First-principles data

ScMg2In in Amm2 by r2SCAN meta-GGA => absorptive part of the interband relative permittivity at 3 eV 13, absorptive part of the interband relative permittivity at 5 eV 5.4
Sr2Mg17 in P63/mmc by r2SCAN meta-GGA => absorptive part of the interband relative permittivity at 3 eV 3.7, absorptive part of the interband relative permittivity at 5 eV 0.86
Ca3Rh2Ge4 in C2/m by r2SCAN meta-GGA => absorptive part of the interband relative permittivity at 0.5 eV 37, absorptive part of the interband relative permittivity at 0.75 eV 29, absorptive part of the interband relative permittivity at 1 eV 28, absorptive part of the interband relative permittivity at 1.25 eV 22, absorptive part of the interband relative permittivity at 1.5 eV 16, absorptive part of the interband relative permittivity at 2 eV 16
Ca2Cu4ZnGe3 in P-4m2 by r2SCAN meta-GGA => absorptive part of the interband relative permittivity at 0.5 eV 86, absorptive part of the interband relative permittivity at 0.75 eV 35, absorptive part of the interband relative permittivity at 1 eV 26, absorptive part of the interband relative permittivity at 1.25 eV 21, absorptive part of the interband relative permittivity at 1.5 eV 16, absorptive part of the interband relative permittivity at 2 eV 10
MgZrRuPt in F-43m by r2SCAN meta-GGA => absorptive part of the interband relative permittivity at 3 eV 16, absorptive part of the interband relative permittivity at 5 eV 11
Co2N in Cmmm by r2SCAN meta-GGA => absorptive part of the interband relative permittivity at 3 eV 15, absorptive part of the interband relative permittivity at 5 eV 7.8
Sc3NbSn2C2 in P3m1 by r2SCAN meta-GGA => absorptive part of the interband relative permittivity at 3 eV 11, absorptive part of the interband relative permittivity at 5 eV 8.8
CuInS2 in R3m by r2SCAN meta-GGA => absorptive part of the interband relative permittivity at 0.5 eV 5.8, absorptive part of the interband relative permittivity at 0.75 eV 2.6, absorptive part of the interband relative permittivity at 1 eV 1.9, absorptive part of the interband relative permittivity at 1.25 eV 2.3, absorptive part of the interband relative permittivity at 1.5 eV 2.4, absorptive part of the interband relative permittivity at 2 eV 4.1
Ba2Cu3AgAs4 in P-4m2 by r2SCAN meta-GGA => absorptive part of the interband relative permittivity at 0.5 eV 51, absorptive part of the interband relative permittivity at 0.75 eV 30, absorptive part of the interband relative permittivity at 1 eV 11, absorptive part of the interband relative permittivity at 1.25 eV 6.6, absorptive part of the interband relative permittivity at 1.5 eV 5.9, absorptive part of the interband relative permittivity at 2 eV 4.1
Y3Mg3RhCuAu in P-6 by r2SCAN meta-GGA => absorptive part of the interband relative permittivity at 3 eV 9.8, absorptive part of the interband relative permittivity at 5 eV 4.8
Cr5B2P in I4/mcm by r2SCAN meta-GGA => absorptive part of the interband relative permittivity at 0.5 eV 72, absorptive part of the interband relative permittivity at 0.75 eV 51, absorptive part of the interband relative permittivity at 1 eV 44, absorptive part of the interband relative permittivity at 1.25 eV 33, absorptive part of the interband relative permittivity at 1.5 eV 32, absorptive part of the interband relative permittivity at 2 eV 24
Y6Ge2SbS3 in C2/m by r2SCAN meta-GGA => absorptive part of the interband relative permittivity at 3 eV 8.6, absorptive part of the interband relative permittivity at 5 eV 7.6
AuZnIn2 in Amm2 by r2SCAN meta-GGA => absorptive part of the interband relative permittivity at 0.5 eV 67, absorptive part of the interband relative permittivity at 0.75 eV 55, absorptive part of the interband relative permittivity at 1 eV 51, absorptive part of the interband relative permittivity at 1.25 eV 50, absorptive part of the interband relative permittivity at 1.5 eV 38, absorptive part of the interband relative permittivity at 2 eV 21
TiCoNiRh in Pmmm by r2SCAN meta-GGA => absorptive part of the interband relative permittivity at 3 eV 25, absorptive part of the interband relative permittivity at 5 eV 8.1
Zr3Pd4Ge4 in Immm by r2SCAN meta-GGA => absorptive part of the interband relative permittivity at 3 eV 15, absorptive part of the interband relative permittivity at 5 eV 9.2
CoPd3 in P4/mmm by r2SCAN meta-GGA => absorptive part of the interband relative permittivity at 3 eV 11, absorptive part of the interband relative permittivity at 5 eV 5.0
Co2RuGa4 in I4/mmm by r2SCAN meta-GGA => absorptive part of the interband relative permittivity at 0.5 eV 72, absorptive part of the interband relative permittivity at 0.75 eV 38, absorptive part of the interband relative permittivity at 1 eV 34, absorptive part of the interband relative permittivity at 1.25 eV 25, absorptive part of the interband relative permittivity at 1.5 eV 26, absorptive part of the interband relative permittivity at 2 eV 16
La3Pd3Cu2 in Cmcm by r2SCAN meta-GGA => absorptive part of the interband relative permittivity at 3 eV 13, absorptive part of the interband relative permittivity at 5 eV 6.7
Ca5GaAl4Si5 in P-6m2 by r2SCAN meta-GGA => absorptive part of the interband relative permittivity at 3 eV 12, absorptive part of the interband relative permittivity at 5 eV 6.9
Sc2SbTe in P4/mmm by r²SCAN+rVV10 => absorptive part of the interband relative permittivity at 3 eV 10, absorptive part of the interband relative permittivity at 5 eV 6.8
Mg2RhPd in P4/mmm by r2SCAN meta-GGA => absorptive part of the interband relative permittivity at 0.5 eV 29, absorptive part of the interband relative permittivity at 0.75 eV 27, absorptive part of the interband relative permittivity at 1 eV 27, absorptive part of the interband relative permittivity at 1.25 eV 25, absorptive part of the interband relative permittivity at 1.5 eV 24, absorptive part of the interband relative permittivity at 2 eV 16
MgPt5Au2 in I4/mmm by r2SCAN meta-GGA => absorptive part of the interband relative permittivity at 0.5 eV 94, absorptive part of the interband relative permittivity at 0.75 eV 82, absorptive part of the interband relative permittivity at 1 eV 68, absorptive part of the interband relative permittivity at 1.25 eV 52, absorptive part of the interband relative permittivity at 1.5 eV 40, absorptive part of the interband relative permittivity at 2 eV 25
Sc2ZrSnB in P4/mmm by r2SCAN meta-GGA => absorptive part of the interband relative permittivity at 3 eV 16, absorptive part of the interband relative permittivity at 5 eV 9.7
Zr5Mn4In in P4/mmm by r2SCAN meta-GGA => absorptive part of the interband relative permittivity at 0.5 eV 64, absorptive part of the interband relative permittivity at 0.75 eV 61, absorptive part of the interband relative permittivity at 1 eV 45, absorptive part of the interband relative permittivity at 1.25 eV 30, absorptive part of the interband relative permittivity at 1.5 eV 24, absorptive part of the interband relative permittivity at 2 eV 19
Ti3GaB4 in Pmmm by r2SCAN meta-GGA => absorptive part of the interband relative permittivity at 0.5 eV 51, absorptive part of the interband relative permittivity at 0.75 eV 47, absorptive part of the interband relative permittivity at 1 eV 35, absorptive part of the interband relative permittivity at 1.25 eV 25, absorptive part of the interband relative permittivity at 1.5 eV 23, absorptive part of the interband relative permittivity at 2 eV 21
Mg3Pd7P2 in Cmmm by r2SCAN meta-GGA => absorptive part of the interband relative permittivity at 3 eV 11, absorptive part of the interband relative permittivity at 5 eV 3.9
Sr3In9Ga2 in Immm by r2SCAN meta-GGA => absorptive part of the interband relative permittivity at 0.5 eV 95, absorptive part of the interband relative permittivity at 0.75 eV 67, absorptive part of the interband relative permittivity at 1 eV 52, absorptive part of the interband relative permittivity at 1.25 eV 42, absorptive part of the interband relative permittivity at 1.5 eV 31, absorptive part of the interband relative permittivity at 2 eV 24
Sr2PdAu3Al4 in P-4m2 by r2SCAN meta-GGA => absorptive part of the interband relative permittivity at 3 eV 6.2, absorptive part of the interband relative permittivity at 5 eV 5.2
Mg2Pd3Al2 in R-3m by r2SCAN meta-GGA => absorptive part of the interband relative permittivity at 0.5 eV 54, absorptive part of the interband relative permittivity at 0.75 eV 37, absorptive part of the interband relative permittivity at 1 eV 34, absorptive part of the interband relative permittivity at 1.25 eV 29, absorptive part of the interband relative permittivity at 1.5 eV 26, absorptive part of the interband relative permittivity at 2 eV 11
YAl2Si2 in P-3m1 by r2SCAN meta-GGA => absorptive part of the interband relative permittivity at 3 eV 18, absorptive part of the interband relative permittivity at 5 eV 12
EuGaGe in P63/mmc by r2SCAN meta-GGA => absorptive part of the interband relative permittivity at 3 eV 15, absorptive part of the interband relative permittivity at 5 eV 8.5
ScPd4Cu in C2/m by r2SCAN meta-GGA => absorptive part of the interband relative permittivity at 3 eV 14, absorptive part of the interband relative permittivity at 5 eV 6.9